Simulation summary

HSE06 on r2SCAN+rVV10 geometries run on orthorhombic antipolar ZrO2 (space group No. 61, Pbca) containing samarium on 12.5% of its cation sites and charge-balancing oxygen vacancies on 3.12% of its O sites, stress-free, Zr28Sm4O62 SQS supercell, one configuration (remark: not checked against measurements; a more distorted form of the stress-free polar phase is lower; 4f levels left out) finished: highest filled level relative to the polar Pca21 phase's (aligned at the anions) = -0.03 eV, lowest empty level relative to the polar Pca21 phase's (aligned at the anions) = 0.15 eV
HSE06 on r2SCAN+rVV10 geometries run on antipolar orthorhombic HfO2 (Pbca) with 3.12% of the cations replaced by Al and 1.56% of the anions by F, stress-free, Hf31AlO63F SQS supercell, one configuration (remark: not checked against measurements) finished: highest filled level relative to the polar Pca21 phase's (aligned at the anions) = -0.08 eV, lowest empty level relative to the polar Pca21 phase's (aligned at the anions) = -0.23 eV
HSE06 on r2SCAN+rVV10 geometries run on monoclinic ZrO2, space group P21/c, doped with scandium (6.25% of cation sites) and containing 1.56% compensating oxygen vacancies, stress-free, Zr30Sc2O63 SQS supercell, one configuration (remark: not checked against measurements) finished: highest filled level relative to the polar Pca21 phase's (aligned at the anions) = 0.01 eV, lowest empty level relative to the polar Pca21 phase's (aligned at the anions) = 0.02 eV
HSE06 on r2SCAN+rVV10 geometries run on tetragonal (P42/nmc) HfO2 with Zr on 25% of the cation sites, stress-free, one quasi-random Hf24Zr8O64 cell (remark: not checked against measurements) finished: highest filled level relative to the polar Pca21 phase's (aligned at the anions) = -0.19 eV, lowest empty level relative to the polar Pca21 phase's (aligned at the anions) = 0.11 eV
HSE06 on r2SCAN+rVV10 geometries run on Pbca HfO2 doped with 6.25% Y on the cation sublattice, with 1.56% charge-compensating plus 1.56% uncompensated vacancies on the O sublattice, stress-free, Hf30Y2O62 SQS supercell, one configuration (remark: not checked against measurements) finished: highest filled level relative to the polar Pca21 phase's (aligned at the anions) = 0.40 eV, lowest empty level relative to the polar Pca21 phase's (aligned at the anions) = 0.46 eV
HSE06 on r2SCAN+rVV10 geometries run on HfO2:Al,Nb (6.25 and 6.25 cat%, respectively) in the monoclinic P21/c phase, stress-free, Hf28Al2Nb2O64 SQS supercell, one configuration (remark: not checked against measurements) finished: highest filled level relative to the polar Pca21 phase's (aligned at the anions) = 0.05 eV, lowest empty level relative to the polar Pca21 phase's (aligned at the anions) = -0.12 eV
HSE06 on r2SCAN+rVV10 geometries run on tetragonal (P42/nmc) HfO2 with Y on 3.12% of the cation sites and Ta on 3.12% of the cation sites, stress-free, one quasi-random Hf30YTaO64 cell (remark: not checked against measurements) finished: highest filled level relative to the polar Pca21 phase's (aligned at the anions) = -0.15 eV, lowest empty level relative to the polar Pca21 phase's (aligned at the anions) = 0.13 eV
HSE06 on r2SCAN+rVV10 geometries run on Al,Ge-codoped t-HfO2 (P42/nmc) with 12.5% Al and 6.25% Ge on the cation sublattice and 3.12% of O sites vacant for charge compensation, stress-free, Hf26Al4Ge2O62 SQS supercell, one configuration (remark: not checked against measurements; the polar phase is strongly distorted; the tetragonal cell is distorted, and is tetragonal only on average) finished: highest filled level relative to the polar Pca21 phase's (aligned at the anions) = 0.05 eV, lowest empty level relative to the polar Pca21 phase's (aligned at the anions) = 0.41 eV